Task: estimate the DFT (PBEsol) result for Fe2CoNi (space group P2/m).
Answer: lattice constant a 2.410 Å, lattice constant b 3.930 Å, lattice constant c 4.657 Å, density 8.759 g/cm³, mean distance to the nearest neighbour 2.400 Å and β of the conventional cell 99.79 °

Q: What does r2SCAN meta-GGA give for ellisite (Tl$_{3}$AsS$_{3}$) (space group R3m)?
A: The melting point is 698.7 K.
Measurements on it find a melting point of 295 °C (incongruent, decomposes on fusion, freezing-point curves).